Calculated properties

Within PBE0-D3(BJ), the gas-phase reaction Al(C2H5)2(acac) → AlH(C2H5)(acac) + C2H4 (acac: acetylacetonate) (remark: not checked against measurements) is found to have a Δ_rH(298 K) of 135.4 kJ/mol and a ΔS_reaction (T = 298 K, P = 1 bar) of 157 J/(mol K). the gas-phase reaction SiH4 → SiH2 + H2 was studied in transition-state theory on PBE0-D3(BJ) (remark: not checked against measurements; the saddle lies below the separated products), where its log10 of the high-pressure-limit unimolecular rate constant k∞ in s⁻¹ at 200 °C equals -10.5, its log10 of the high-pressure-limit unimolecular rate constant k∞ in s⁻¹ at 300 °C equals -6.1 and its log10 of the high-pressure-limit unimolecular rate constant k∞ in s⁻¹ at 400 °C equals -3.0. Within DFT-PBEsol, C49 TiSi2 (remark: not checked against measurements) is found to have a ballistic-limit conductance per cross-sectional area, current crossing the (001) plane of 0.402 ×10¹⁵ S/m², a ballistic-limit conductance per cross-sectional area, current crossing the (100) plane of 0.397 ×10¹⁵ S/m², a ballistic-limit conductance per cross-sectional area, current crossing the (010) plane of 0.233 ×10¹⁵ S/m², a ballistic-limit conductance per cross-sectional area, current crossing the (110) plane of 0.390 ×10¹⁵ S/m², a ballistic-limit conductance per cross-sectional area, current crossing the (101) plane of 0.406 ×10¹⁵ S/m² and a ballistic-limit conductance per cross-sectional area, current crossing the (011) plane of 0.394 ×10¹⁵ S/m². Within hybrid DFT (HSE06), a Ca dopant on an In site in bixbyite In2O3 (space group Ia-3) (charge +1, spin 1, on the In site with 6 O at a mean 2.18 Å, about Ci symmetry, nucleus: In with 5 O at 2.08 to 2.21 Å, 2.55 Å from the atom with the most spin, mean of 2 alike) (remark: a lower, rearranged state exists; the isotropic part lacks core polarization) is found to have an A_iso(¹¹⁵In) of -108 MHz and an axial hyperfine parameter b for indium-115 (with A∥ = a + 2b) of -1.37 MHz.